Within PBEsol, interstitial C at the asymmetric 104° grain boundary (2 -3 5)/(-1 0 -1) in MnP-type NiSi (site ranked 2 of 147 from the most stable by a learned potential, 0.79 solute atoms per nm²) (remark: not checked against measurements; may depend on the cell's size) is found to have an E(segregated) − E(most stable site in bulk NiSi) of -1.55 eV.